[PBEsol] Co1 Ge1 Mn1 (P6₃/mmc): net magnetic moment = 0.9 μB/atom; vs expt.: saturation moment per atom = 0.9 μB (Ni2In type)
[PBEsol] Nb1 O6 Sn2 Ti1 (P4/mmm): net magnetic moment = 0.0 μB/atom
[PBEsol] Ca1 O6 Ru2 Sr1 (P4/mmm): net magnetic moment = 0.0 μB/atom
[PBEsol] PdNi (R-3m), -0.75% biaxial strain in the (0001) plane: net magnetic moment = 0.5 μB/atom
[PBE] Sr3EuSi8 (R32): net magnetic moment = 0.6 μB/atom
[optB86b-vdW] Fe1 Ni1 Pt1 (P3m1), biaxial ε_∥ = +1%, (0001) plane: net magnetic moment = 1.2 μB/atom
[PBEsol] Fe1 Se1 (P6₃/mmc): net magnetic moment = 0.9 μB/atom
[PBEsol] NbMn2Al (Fm-3m): net magnetic moment = 0.5 μB/atom
[r2SCAN+rVV10] Cr2 Ge1 Se6 Si1 (R3): net magnetic moment = 0.6 μB/atom
[r2SCAN+rVV10] Mn1 Ni2 Zn1 (Pmmm): net magnetic moment = 1.2 μB/atom
[PBEsol] Nd2 O7 V2 (Fd3̄m), biaxial ε_∥ = +1.5%, (001) plane: net magnetic moment = 0.7 μB/atom
[PBEsol] FePO₄-II, ferromagnetically ordered: net magnetic moment = 0.8 μB/atom
[PBE] Cd2 Cr1 Pt2 Ru1 (R3m) (remark: doubtful): net magnetic moment = 0.3 μB/atom
[PBE] CrMoC2 (R-3m): net magnetic moment = 0.4 μB/atom
[PBE] fcc Ni: net magnetic moment = 0.6 μB/atom; vs expt.: saturation moment per atom = 0.6 μB (bulk)
[rev-vdW-DF2] Fe1 Nb1 Se4 (P2/m): net magnetic moment = 0.1 μB/atom